Computed values

Nb5Ru (Cmmm) by DFT-r2SCAN => formation energy -0.2 eV/atom
Pt2AgAu5 (I4/mmm) by r2SCAN+rVV10 => density of states within about 0.2 eV of the Fermi level 0.391 states/eV per atom
NaLiBaSnO4 (I-4) by MACE-MPA-0+D3(BJ) (machine-learned potential) => transverse speed of sound in a polycrystal 2.472 km/s, elastic Debye temperature 333.9 K
scheelite LuVO4, -2.4% biaxial strain in the (110) plane by DFT-PBEsol => energy relative to the unstrained cell 8.623 meV/atom, mean in-plane stress, positive in tension -4.912 GPa